MnCsF4 (P4/mbm) by r2SCAN+U fit to orders => width of the magnon spectrum from mapping the energies of magnetic orders onto a spin model 52 meV, Weiss temperature θ from a fit to spin-configuration energies 205 K [measured: MnCsF4 (phase not stated): Curie-Weiss temperature = 27 K (powder, magnetic susceptibility)]
Bi2O5Se (Aem2) by DFT (r2SCAN) => E_f -1.17 eV per atom
Cd2Mn2KAs3 (R3m) by r2SCAN+rVV10 => largest local moment 4.16 μ_B, magnetization 0.00 T, energy by which FM order is favored over the best competing order -272 meV per magnetic atom
MgTl6O4 (R3) by hybrid DFT (HSE06) => computed smallest valence-to-conduction band separation at the same k-point 1.48 eV
CoSn-type SnFe by DFT (r2SCAN) => shear elastic modulus 52.4 GPa, Young's modulus 133 GPa
La2CaB2N4 (Immm) by DFT (r2SCAN) => computed band gap Eg 0.00 eV
FeRb3Cl5 (I422) by r2SCAN+U+rVV10 (remark: the magnetic order is undecided) => net magnetization 0.00 μB per atom
YLi6Sb3 (Immm) by hybrid DFT (HSE06) => computed band gap Eg 0.37 eV